First-principles data

Q: What does r²SCAN give for a (110)-oriented surface of Ti4MnBi2 (space group I4/mcm, No. 140)?
A: The γ_surf is 0.81 J m⁻².

Q: What does r²SCAN+rVV10 give for a (11-22)-oriented surface of GaSnSb (space group P63mc, No. 186)?
A: The γ_surf is 0.70 J m⁻².

Q: What does r²SCAN give for a (111)-oriented surface of Co3Ni (space group I4/mmm, No. 139)?
A: The γ_surf is 2.57 J m⁻².

Q: What does r²SCAN+rVV10 give for a (100)-oriented surface of Fr2SrCdAt6 (space group I4/m, No. 87)?
A: The γ_surf is 0.21 J m⁻².

Task: estimate the r²SCAN+U result for a (10-17)-oriented surface of Mn3WO6 (space group R3, No. 146).
Answer: γ_surf 0.93 J m⁻²

Task: estimate the PBEsol result for the (10-11) surface of CoPd3S (space group R-3c).
Answer: γ_surf 1.21 J m⁻²

Q: What does r²SCAN+rVV10 give for a (10-10)-oriented surface of Tl6SeS2 (space group P31m, No. 157)?
A: The γ_surf is 0.42 J m⁻².

Q: What does r²SCAN give for a (100)-oriented surface of Ti2TcO6 (space group P2/m, No. 10)?
A: The γ_surf is 1.01 J m⁻².

Task: estimate the r²SCAN result for the (010) surface of LuFeSi2 (space group Cmcm).
Answer: γ_surf 1.43 J m⁻²

Q: What does r²SCAN give for a (001)-oriented surface of Zr2Ir3Pt3 (space group P4mm, No. 99)?
A: The γ_surf is 2.27 J m⁻².

Task: estimate the r²SCAN result for a (010)-oriented surface of FeSi (space group P21/c, No. 14).
Answer: γ_surf 1.94 J m⁻²

Task: estimate the r²SCAN+rVV10 result for the (112) surface of Ca2SnS4 (space group I-4).
Answer: γ_surf 0.35 J m⁻²

Task: estimate the r²SCAN result for a (0001)-oriented surface of Ni4Sb3Te2 (space group R-3m, No. 166) (spin-restricted).
Answer: γ_surf 0.07 J m⁻²

Task: estimate the r²SCAN+U result for a (310)-oriented surface of MoF3 (space group Pm-3m, No. 221).
Answer: γ_surf 0.85 J m⁻²

Q: What does PBEsol give for a (112)-oriented surface of Hf2Ni9Sn (space group P4/mmm, No. 123) (spin-restricted)?
A: The γ_surf is 2.32 J m⁻².

Task: estimate the r²SCAN result for a (101)-oriented surface of Mn2Ir3Al3 (space group P4/mmm, No. 123).
Answer: γ_surf 2.31 J m⁻²

Task: estimate the r²SCAN result for a (103)-oriented surface of Y3ThSbO5 (space group Imm2, No. 44).
Answer: γ_surf 0.93 J m⁻²

Task: estimate the r²SCAN result for the (101) surface of Co2Si (space group I4/mcm).
Answer: γ_surf 2.06 J m⁻²

Task: estimate the r²SCAN result for the (02-21) surface of Cd2Cr4TeS7 (space group R3m) (remark: may be polar).
Answer: γ_surf 0.76 J m⁻²

Task: estimate the r²SCAN result for a (1-11)-oriented surface of Rb2Se2O7 (space group P1, No. 1).
Answer: γ_surf 0.16 J m⁻²

Task: estimate the r²SCAN result for a (0001)-oriented surface of VRu3Ge2 (space group P-3m1, No. 164).
Answer: γ_surf 1.06 J m⁻²

Q: What does r²SCAN give for a (102)-oriented surface of LiCo2MoN4 (space group I-42m, No. 121)?
A: The γ_surf is 1.42 J m⁻².

Q: What does r²SCAN give for a (210)-oriented surface of Mo3Mn (space group Pm-3n, No. 223)?
A: The γ_surf is 2.86 J m⁻².

Task: estimate the r²SCAN+rVV10 result for the (11-2) surface of NH4Cu2F5·NH3 (space group Cc) (remark: perhaps lowered by a distortion).
Answer: γ_surf 0.43 J m⁻²